- MgCd$_4$STe$_4$ (space group #119): DFT-PBEsol reciprocal of the direction-averaged inverse hole effective mass 0.213 m₀, polycrystalline shear modulus in the Voigt-Reuss-Hill approximation 13.81 GPa, modulus of elasticity (Hill average) 37.47 GPa, C11 67.63 GPa, C12 26.58 GPa
- Sc$_6$WO$_{12}$ (space group #148), P = 3 GPa: DFT-PBEsol reciprocal of the direction-averaged inverse hole effective mass 1.135 m₀
- C$_5$H$_4$Br$_2$OS$_2$ (space group #15): GLLB-SC reciprocal of the direction-averaged inverse hole effective mass 1.240 m₀
- Mg$_3$Cd$_3$S$_4$Se$_2$ (space group #156), (0001) biaxial strain, ε = -1.5%: GAM reciprocal of the direction-averaged inverse hole effective mass 0.523 m₀, E(ε) − E(0) 3.839 meV/atom, ⟨σ$_∥$⟩ (tension positive) -1.379 GPa